crystal, space group, case, theory, remark, substitution energy E_sub [eV]
triclinic Re2 S1 Se3, "P-1, No. 2", "Sb_Se center (site 2 of 3), site fraction 1/18", HSE06+D3(BJ), doubtful: it includes the strain energy of another functional's geometry, 1.99
hexagonal intermetallic CoPd₂Ni, "P-6m2, No. 187", "Pt_Ni center, site fraction 1/9", r²SCAN, -, -0.52
monoclinic tantalum niobium oxide TaNbO₅, "C2, No. 5", "Cl_O center (site 1 of 6), site fraction 1/20", HSE06, doubtful: it includes the strain energy of another functional's geometry, 4.49
rhombohedral intermetallic BaLa₂Co, "R3m, No. 160", "Ru_Co center, site fraction 1/7", r²SCAN, -, -0.89
orthorhombic lithium iron(II) phosphate (LiFePO₄), "Cmcm, No. 63", "Cu_Fe center, site fraction 1/4", HSE06, -, 2.23
Ti3GaO, Cmcm, "Mo substituting for Ti (site 2 of 2), 1 in 18", OFR2, doubtful: it includes the strain energy of another functional's geometry, 1.47
TaIr, Pmma, "Cd substituting for Ir (site 2 of 2), 1 in 12", vdW-DF-cx, doubtful: it includes the strain energy of another functional's geometry, 2.27
monoclinic zirconium aluminum carbide Zr₆AlC₄, "P2₁/m, No. 11", "Pb_Al center, site fraction 1/4", MS0, doubtful: it includes the strain energy of another functional's geometry, -0.02
tetragonal indium gallium nitride In₄GaN₅, "I-4, No. 82", "C_N center (next to 4 In), site fraction 1/15", HSE06, doubtful: it includes the strain energy of another functional's geometry, 3.58
trigonal intermetallic Pt₂Al₃, "P-3m1, No. 164", "Nb_Al center (6-fold site), site fraction 1/18", r²SCAN, -, 2.52
Ge5Si2, Cm, "B substituting for Si (site 3 of 4), 1 in 12", PBEsol, doubtful, 0.84
cubic beryllium cadmium telluride BeCd₃Te₄, "P-43m, No. 215", "Ga_Cd center, site fraction 1/12", LDA, doubtful: it includes the strain energy of another functional's geometry, 0.90
cubic intermetallic Ir₇Al, "Fm-3m, No. 225", "Sn_Al center, site fraction 1/4", PBEsol, -, 1.88
hexagonal Bi2 O9 Si3, "P6₃/m, No. 176", "Lu_Bi center, site fraction 1/4", SevenNet-0 (machine-learned potential), -, -5.70
CaCo2SiP, I4mm, "Fe substituting for Co, 1 in 10", PBEsol, -, 0.07
wolframite-type InVO4, P2/c, "Sb substituting for In, 1 in 4", LDA, doubtful: it includes the strain energy of another functional's geometry, 1.03